hexagonal potassium yttrium sulfide KYS₂ in P6₃/mmc, no. 194, on the lattice of RbYS2; DFT-HSE06; calculated direct gap Eg,dir: 4.104 eV
rhombohedral InBP₂ in R3m, no. 160, +2.4% uniaxial strain along [1-100], other dimensions held; DFT-HSE06; calculated direct gap Eg,dir: 0.733 eV
monoclinic AuNCO in P2₁/m, no. 11; DSH; calculated direct gap Eg,dir: 4.468 eV
TlKHgTe in F-43m; DSH; calculated direct gap Eg,dir: 1.736 eV
monoclinic GeInF₅ in C2/c, no. 15; DFT-HSE06; calculated direct gap Eg,dir: 4.748 eV
trigonal sodium iridium telluride NaIrTe₂ in P3̄m1, no. 164; DFT-HSE06; calculated direct gap Eg,dir: 1.495 eV; hole conductivity effective mass (directional harmonic mean): 0.548 mₑ; GH: 29.56 GPa; VRH-averaged elastic modulus E: 74.55 GPa; C11: 133.7 GPa; C12: 41.49 GPa
trigonal Ba₃OS₂ in P3̄m1, no. 164, +1.6% uniaxial strain along [1-100]; B1WC; calculated direct gap Eg,dir: 3.174 eV
orthorhombic yttrium scandium indium nitride Y₂ScInN₄ in Pmm2, no. 25, -1.2% uniaxial strain along [001]; PBE0-1/3; calculated direct gap Eg,dir: 3.204 eV